Simulation summary

Formula  Symmetry  Case  expt.  Method  Remark  Valence band maximum below the vacuum level [eV]
SnGeO4  Cmmm  (010) surface, 6.6 Å thick film  -  HSE06@PBE  -  9.1
CdZnTe2  P3m1  (11-20) surface, 9.0 Å film  -  PBE  -  5.4
Al2PAs  R3m  (11-20) surface, 9.9 Å thick film  -  HSE03  -  5.8
h-GaTe  -  2D slab, 3-layer-thick film  GaTe (C2/m): ionisation energy = 4.95 eV  r2SCAN+D3(BJ)  -  5.0
In2ClBr  Amm2  2D slab, layer count 1  -  HSE06@PBE  doubtful  5.4
AlGa2As3  Imm2  (010) surface, 12.2 Å thick film  -  BLYP+D3(BJ)  -  4.8
rutile GeO2  P42/mnm  (001) surface, 5.8 Å thick film  -  PBEsol+D3(BJ)  -  8.1
GaScN2  P3m1  (11-20) surface, 5.1 Å thick film  -  PBEsol  -  4.2
Si4H  -  2D slab, F substituted for the outermost H atoms  -  PBE  -  6.6
wurtzite InSb  -  (11-20) surface, 7.0 Å thick film  InSb (F-43m): ionisation energy = 4.8 eV (photoemission threshold)  PBE+D3  -  4.8
Mg4I3Br5  -  2D slab  -  PBE+D3(BJ)  -  6.3
H2P2ZrO6  P-3m1  sheet, 2 layers  -  PBEsol  -  6.4
Sc4S3Se3  -  2D slab  -  HSE06  -  7.1
Pt3HfSe4Te4  P3m1  2D slab, 2-layer-thick film  -  r2SCAN+D3(BJ)  doubtful  5.6
beta-InSe  P63/mmc  sheet, 1 layer  -  LDA  -  6.2
In2TeSe  R3m  sheet, 2 layers  -  HSE06@PBE  doubtful  5.4